Calculated properties

Nb2N (space group P-31m), C migration by the interstitial mechanism, at rest C takes a site of N and pushes that atom out, in the fastest direction, within the (001) plane | r2SCAN + harmonic transition-state theory (remark: not checked against measurements; the lowest interstitial has a host atom off its site, which may take a high barrier to reach; in the undisturbed crystal it would dissolve less, bind to vacancies more strongly and perhaps move faster; reaching this path from the most stable site may cost more) | common logarithm of the diffusion constant in m² s⁻¹ at 100 °C -48.4 | common logarithm of the diffusion constant in m² s⁻¹ at 400 °C -29.8 | common logarithm of the diffusion constant in m² s⁻¹ at 800 °C -21.3 | apparent activation energy of the diffusion coefficient at 400 °C 3.07 eV | log10 of the diffusion pre-exponential factor D0 (m²/s) at 400 °C -6.8
In2O3 in non-crystalline form, one H2 molecule, at one cell's bottleneck, in a ring of 4 In and 4 O atoms, centred 1.74 Å from the nearest atom of the undisturbed glass, closest contact H to O 1.67 Å | r2SCAN+rVV10 (remark: a learned potential made the glass; bonds of the glass change; for the intact gas, which may also react with the glass) | hop length d over the migration barrier 3.1 Å | max. net displacement of a matrix atom in the diffusion jump 0.6 Å | activation energy for that single hop out of the shallower well (coarser computational settings) 0.77 eV | single-hop migration barrier from the deeper site (coarser settings) 0.92 eV
diamond-cubic Ge (space group Fd-3m), C_{Ge}–Sb_{Ge} complex, at the measured lattice, charge +1, C3v symmetry, local vibrational mode: the highest of 2, 2-fold degenerate | HSE06 | harmonic frequency calculated in the 64-atom host supercell with one k-point 545 cm⁻¹
free-standing (-111) slab of monoclinic (P21/c) Hf0.5Zr0.5O2 with 6 cation layers, alternate hafnium and zirconium planes, bare faces, 2 scandium in place of hafnium and 1 oxygen vacancy per 44 Å² cell, dopants in the second cation layer | PBEsol on r2SCAN+rVV10 geometries (remark: not checked against measurements; includes a move of the O vacancy to the surface) | E_sol(Sc), bixbyite Sc2O3 consumed, monoclinic HfO2 released 0.413 eV per Sc | doping-induced shift of the dopant-side vacuum level relative to the far-side vacuum level -0.61 eV
solid Fe(C5H4SiMe3)2 (C5H4SiMe3 has SMILES C[Si](C)(C)c1cc[cH-]c1), molecular crystal, space group P21/c, 2 formula units per primitive cell | PBE0-D4//rev-vdW-DF2 (remark: the same calculation in rev-vdW-DF2 missed its lab check on differences between like compounds; melting and decomposition are ignored; this method overstates metal-organics' vapor pressures, on average over tenfold) | log10 of the 25 °C saturation vapor pressure in Pa 1.0 | log10 of the 50 °C saturation vapor pressure in Pa 2.3 | log10 of the 100 °C saturation vapor pressure in Pa 4.4 | log10 of the 150 °C saturation vapor pressure in Pa 6.0 | sublimation point at 1 Torr 319 K
gaseous GaCpMe2, name: (cyclopentadienyl)dimethylgallium | ωB97M-V//ωB97X-D3(BJ) | Ga 4p component of the MO hosting the attached electron after geometry relaxation of the anion 48 % | Ga 4s component of the MO hosting the attached electron after geometry relaxation of the anion 18 % | C 2p component of the MO hosting the attached electron after geometry relaxation of the anion 17 % | H 1s component of the MO hosting the attached electron after geometry relaxation of the anion 6 % | excess-electron orbital weight outside the occupied free-atom shells (relaxed anion) 8 % | RMS radius of the excess-electron orbital in the relaxed anion 2.4 Å
amorphous In-Ga-Zn oxide (In:Ga:Zn = 1:4:1), O atom (bonded to 1 In, 1 Ga and 1 Zn at 1.82 to 2.12 Å), defect-free, quenched sample 8 | LAK on r2SCAN geometries (remark: such values missed their lab check; a learned potential made the glass) | nuclear quadrupole coupling constant C_Q of ¹⁷O 4.85 MHz
(0001)-oriented wurtzite Al0.67Sc0.33N between shorted (110)-oriented molybdenum electrodes, 8 cation planes thick, ordered alloy with zigzag chains of the rarer cation, bcc Mo strained to fit the film, abrupt single-domain model, with 1/3 N added for each outermost cation at its top interface, at the bottom electrode | LDA on r2SCAN+rVV10 geometries (remark: the same calculation in r2SCAN+rVV10 missed its lab check; an electrode reconstructed; includes any change in the interface's bonding) | change in electron Schottky barrier height on polarization reversal (P away from minus toward the electrode) -0.33 eV
diamond cubic Si (space group Fd-3m), Co_{i}, charge 0, spin 1/2, about D3d symmetry, nucleus: Co with 6 Si at 2.33 Å, part of the defect and with the most spin | r2SCAN on HSE06 geometries (remark: not checked against measurements; not HSE06's ground state) | CQ(⁵⁹Co) 205 MHz
gaseous NiHF, name: fluorohydridonickel | G0W0@ωB97X-D3(BJ)//ωB97X-D3(BJ) (remark: not checked against measurements) | EB of occupied level 13 (numbered from the HOMO, degenerate levels grouped) 16.1 eV | EB of occupied level 14 (numbered from the HOMO, degenerate levels grouped) 16.7 eV | EB of occupied level 15 (numbered from the HOMO, degenerate levels grouped) 34.9 eV
bulk InP (F-43m) in which 3.12% of the indium sites are occupied by scandium (impurity density 6.1×10²⁰ cm⁻³), neutral dopant repeated periodically, cell clamped at the dopant-free r2SCAN+rVV10 lattice, SO coupling ignored | HSE06 on r2SCAN geometries (remark: this method missed its lab check) | calculated Eg(doped) − Eg(undoped), taken between host-like band edges 0.133 eV
ZnInGaO4 (space group R3m), Mn on Zn's site, ordered model, charge +1, 4 unpaired electrons, no free-carrier scattering, 1e20 defects/cm³ | PBEsol (partly with r2SCAN force constants) + T-matrix and Boltzmann transport (remark: the same calculation in r2SCAN missed its lab check on dopants that give free carriers; the defect's scattering is probably a little low; leaves out scattering by the defect's spin or reorientation; the real, disordered material conducts heat much less well) | average defect scattering rate of 0.5 THz phonons from the force-constant difference alone 0.013 ns⁻¹ | average defect scattering rate of 1 THz phonons from the force-constant difference alone 0.23 ns⁻¹ | average defect scattering rate of 1.5 THz phonons from the force-constant difference alone 1.5 ns⁻¹ | average defect scattering rate of 2 THz phonons from the force-constant difference alone 5.6 ns⁻¹ | average defect scattering rate of 3 THz phonons from the force-constant difference alone 60 ns⁻¹ | average defect scattering rate of 4 THz phonons from the force-constant difference alone 36 ns⁻¹
amorphous Si2N2O with 1.7 NH2, 3.4 OH and 3.4 NH per nm², after replacing 3.4 OH per nm² by Br, 1.18 nm² surface cell | r2SCAN+rVV10 (remark: one patch of a glass that a learned potential made; the starting surface has a lower form) | vacuum-level shift ΔE_vac from the unmodified surface, with the slab-interior potential as reference 0.26 eV
m-HfO2, F_{O}–Si_{Hf} complex, charge 0, spin 1/2, on the O site with 3 Hf at a mean 2.08 Å, about C1 symmetry, nucleus: O with 1 Si at 1.72 Å and 2 Hf at 2.12 to 2.13 Å, 1.72 Å from the atom with the most spin | r2SCAN on HSE06 geometries | net spin within the atom's Voronoi cell 0.047 electrons
wurtzite AlN alloyed with Sr and Ge at 4.17% and 4.17% of the cation sites, respectively, fully relaxed, one Al44Sr2Ge2N48 SQS, lowest unconstrained polarization switching pathway found for 48 f.u. | HSE06 on r2SCAN+rVV10 geometries (remark: not checked against measurements) | barrier height for polarization switching 83.4 meV per formula unit
B1 PbSe, Ar_{i}, μi = μi(pure element) for every species | r2SCAN+rVV10 with HSE06 band edges (remark: a lower state may be missing; not checked against measurements) | formation energy with the Fermi level at midgap 3.00 eV | defect charge state q (EF at midgap) 0.00 e